DFT results

According to r²SCAN+rVV10, Au2InSnBi in C2/m, no. 12 has an atomic volume of 24.8 Å3/atom.

At the r²SCAN+U level, iron cobaltite (Co2FeO4) in Imma, no. 74 shows a formation energy relative to the convex hull of 29 meV/atom and a ρ of 5.57 g/cm^3.

At the r²SCAN+rVV10 level, Gd7RuI12 in R-3 shows a conduction-band effective mass parallel to the ab plane of 32 m_0 and an electron effective mass along c of 26 m_0.

At the r²SCAN+U shifted to the HSE06 gap level, NiFe3Sb2(PO4)6 in R3, no. 146 shows a theoretical absorption onset relative to the band gap of 0.04 eV, a direct absorption onset at α = 10 μm⁻¹ of 2.13 eV, an α at 589 nm (direct transitions only) of 8.2 per μm and a photovoltaic efficiency limit of a 0.5 μm film from direct optical transitions of 23.8 %.

According to DFT (r2SCAN), Co2Rh3Pt4 in C2/m, no. 12 has a magnetic moment at the Co site of 2.29 Bohr magnetons.

At the DFT (r2SCAN) level, Ho4TiO4Se4 in C2/m, no. 12 shows an atomic volume of 18.7 Å3/atom.

At the DFT (r2SCAN) level, Sc10Bi3Sb3 in P-62m, no. 189 shows a magnetic polarization J of 0.090 T and a spin polarization P at the Fermi energy of 4 %.

At the r²SCAN+rVV10 level, SrBiSe3 in P212121 shows a hole effective mass along b of 0.83 m_0, an a-axis hole mass m_h,a of 1.2 m_0 and a hole effective mass along the c axis of 6.1 m_0.

At the DFT (r2SCAN) level, YMg4Pt2 in P42/mnm, no. 136 shows a L* value of 84, a CIE 1976 a* coordinate of -6, a CIE b* of 4 and a CIELAB chroma C* of 7.

At the DFT (r2SCAN) level, Ba2CaReO6 in P-1 shows an average spin moment per Re atom including induced moments of 1 Bohr magnetons.

At the r²SCAN+rVV10 level, NaIn4I5 in I4/m, no. 87 shows an electron effective mass m* of 0.38 m_0.

At the DFT (r2SCAN) level, Ta2PtAl3 in P63/mmc, no. 194 shows a single-crystal elastic constant C11 of 342 GPa, a single-crystal elastic constant C12 of 97.0 GPa, a single-crystal elastic constant C13 of 120 GPa, a single-crystal elastic constant C33 of 380 GPa and a single-crystal elastic constant C44 of 118 GPa.